Within sX-LDA, AgTe2Tl3(010) (space group P21/c) (11.1 Å thick layer) (remark: doubtful: differences from other cells or methods may come from unequal k-meshes, smearings or other settings) is found to have a theoretical band-gap energy of 1.0 eV.
A neutral O vacancy (4-fold site) in Cs2O7U2 (space group C2/m) (33-atom host supercell) was studied in HSE06 (remark: doubtful: differences from other cells or methods may come from unequal k-meshes, smearings or other settings), where its largest atomic spin magnetic moment equals 0.810 μB.
Within r2SCAN, Ag5Sn (space group C2/m) is found to have a cell volume per atom of 18 Å³/atom.
Within r²SCAN+rVV10, MoTaW4(001) (space group P21/m) (15.5 Å thick layer) is found to have a work function of 4.0 eV.